{"formula": "amorphous In-Ga mixed oxide with a molar In-to-Ga ratio of 1:1", "case": "In atom (bonded to 5 O at 2.06 to 2.15 Å), no defects, quench #1", "xc": "HSE06 on r²SCAN geometries", "remark": "such values missed their lab check, which had only other elements; a learned potential made the glass", "¹¹⁵In C_Q [MHz]": 273}
{"formula": "In2O3 (amorphous)", "case": "In atom (bonded to 5 O; 2.89 Å from the defect) at an O vacancy holding two H (charge 0; as two H on metals; the missing O was bonded to 4 In; nearest metals In at 2.0 Å, In at 2.1 Å, In at 2.9 Å, In at 3.2 Å and In at 3.6 Å)", "xc": "LAK on r²SCAN geometries", "remark": "such values missed their lab check, which had only other elements; a learned potential made the glass; the structure isn't a minimum in HSE06", "¹¹⁵In C_Q [MHz]": 274}
{"formula": "InGaZnO4 (amorphous, quench rate = 270 K/ps)", "case": "In atom (bonded to 5 O; 3.94 Å from the defect) at an O vacancy holding two H (charge 0; as two H on metals; the missing O was bonded to 3 Zn; nearest metals Zn at 1.6 Å, Zn at 2.1 Å, Zn at 2.3 Å, Zn at 3.1 Å and In at 3.7 Å)", "xc": "HSE06 on r²SCAN geometries", "remark": "such values missed their lab check, which had only other elements; a learned potential made the glass", "¹¹⁵In C_Q [MHz]": 299}
{"formula": "amorphous 10:1:1 indium-gallium-zinc oxide", "case": "In atom (bonded to 5 O; 2.92 Å from the defect) at an O vacancy (charge +2; the missing O was bonded to 3 In; nearest metals In at 2.1 Å, In at 2.3 Å, In at 2.5 Å, In at 2.9 Å and In at 3.4 Å)", "xc": "r2SCAN meta-GGA", "remark": "such values missed their lab check, which had only other elements; a learned potential made the glass", "¹¹⁵In C_Q [MHz]": 256, "EFG tensor asymmetry": 0.36}
{"formula": "amorphous In-Ga-Zn oxide (In:Ga:Zn = 5:1:6)", "case": "In atom (bonded to 5 O; 3.00 Å from the defect) at interstitial H (charge +1; as a hydroxyl; nearest metals Zn at 2.5 Å, Zn at 2.6 Å, In at 2.7 Å, In at 3.0 Å and Zn at 3.3 Å)", "xc": "HSE06 on r²SCAN geometries", "remark": "such values missed their lab check, which had only other elements; a learned potential made the glass", "¹¹⁵In C_Q [MHz]": 382}
{"formula": "amorphous 1:1:2 indium-gallium-zinc oxide", "case": "In atom (bonded to 6 O; 2.85 Å from the defect) at interstitial H (charge -1; as a hydroxyl; nearest metals Zn at 2.6 Å, Zn at 2.6 Å, Ga at 2.6 Å, Ga at 2.6 Å and In at 2.9 Å)", "xc": "HSE06 on r²SCAN geometries", "remark": "such values missed their lab check, which had only other elements; a learned potential made the glass; metals trap two of the electrons, and in HSE06 such forms are almost never as stable as charge +1; includes a lasting rearrangement of the glass; the sign means little, as η is near 1", "¹¹⁵In C_Q [MHz]": -171}
{"formula": "amorphous In-Ga oxide (In:Ga = 3:1)", "case": "In atom (bonded to 6 O; 2.88 Å from the defect) at an O vacancy holding two H (charge 0; as two H on metals; the missing O was bonded to 2 In and 2 Ga; nearest metals Ga at 2.1 Å, In at 2.1 Å, Ga at 2.2 Å, In at 2.5 Å and Ga at 3.3 Å)", "xc": "HSE06 on r²SCAN geometries", "remark": "such values missed their lab check, which had only other elements; a learned potential made the glass; the sign means little, as η is near 1", "¹¹⁵In C_Q [MHz]": -159}
{"formula": "amorphous In-Zn mixed oxide with a molar In-to-Zn ratio of 1:3", "case": "In atom (bonded to 5 O; to 6 O without the defect; 2.53 Å from the defect) at an O vacancy holding one H (charge +1; as H on metal; the missing O was bonded to 2 In and 2 Zn; nearest metals In at 2.1 Å, Zn at 2.2 Å, In at 2.5 Å, Zn at 2.7 Å and Zn at 2.7 Å)", "xc": "HSE06 on r²SCAN geometries", "remark": "such values missed their lab check, which had only other elements; a learned potential made the glass", "¹¹⁵In C_Q [MHz]": 146}
{"formula": "amorphous 2:1:1 indium-gallium-zinc oxide", "case": "In atom (bonded to 5 O; 2.63 Å from the defect) at interstitial H (charge -1; as a hydroxyl; nearest metals In at 2.6 Å, In at 2.7 Å, Zn at 2.8 Å, Ga at 2.8 Å and Zn at 3.2 Å)", "xc": "HSE06 on r²SCAN geometries", "remark": "such values missed their lab check, which had only other elements; a learned potential made the glass; it may ionize in a larger cell; metals trap two of the electrons, and in HSE06 such forms are almost never as stable as charge +1; the sign means little, as η is near 1", "¹¹⁵In C_Q [MHz]": -183}
{"formula": "amorphous 4:2:3 indium-gallium-zinc oxide", "case": "In atom (bonded to 6 O at 2.08 to 2.58 Å), no defects, quench #3", "xc": "r2SCAN meta-GGA", "remark": "such values missed their lab check, which had only other elements; a learned potential made the glass", "¹¹⁵In C_Q [MHz]": -119, "EFG tensor asymmetry": 0.38}
{"formula": "amorphous In-Ga-Zn oxide (In:Ga:Zn = 1:2:1)", "case": "In atom (bonded to 6 O; 2.25 Å from the defect) at an O vacancy holding one H (charge -1; as H on metal; the missing O was bonded to 1 In, 2 Ga and 1 Zn; nearest metals Ga at 1.8 Å, In at 2.0 Å, In at 2.2 Å, Zn at 2.5 Å and In at 3.2 Å)", "xc": "HSE06 on r²SCAN geometries", "remark": "such values missed their lab check, which had only other elements; a learned potential made the glass; the structure isn't a minimum in HSE06; metals trap two of the electrons, and in HSE06 such forms are almost never as stable as charge +1", "¹¹⁵In C_Q [MHz]": -140}
{"formula": "amorphous 3:1:2 indium-gallium-zinc oxide", "case": "In atom (bonded to 6 O; 3.12 Å from the defect) at interstitial H (charge -1; as a hydroxyl; nearest metals Zn at 2.4 Å, Zn at 2.4 Å, In at 2.6 Å, In at 2.7 Å and In at 2.9 Å)", "xc": "HSE06 on r²SCAN geometries", "remark": "such values missed their lab check, which had only other elements; a learned potential made the glass; the structure isn't a minimum in HSE06; it may ionize in a larger cell; metals trap two of the electrons, and in HSE06 such forms are almost never as stable as charge +1; includes a lasting rearrangement of the glass", "¹¹⁵In C_Q [MHz]": 94}